First-principles data

BEEF-vdW predicts that MnScAlS2Se2 in P1 (remark: doubtful: the cell and its end members may not have kept one structure) has an E_mix (ref. MnSc2S2Se2 and MnAl2S2Se2, both P1) of 3.974 meV atom⁻¹.